LDA predicts that TiCoNiAg [P4mm] (remark: doubtful: it includes the strain energy of another functional's geometry) has a ΔH$_{f}$ of -0.14 eV/atom.

PBEsol gives alpha-NaCoO$_{2}$ (+3% axial strain along [1$\bar{1}$00] at fixed cross-section) (remark: doubtful) an ε$_{∞}$ (isotropic average) of 8.575 and a long-wavelength index of refraction (isotropic average) of 2.928.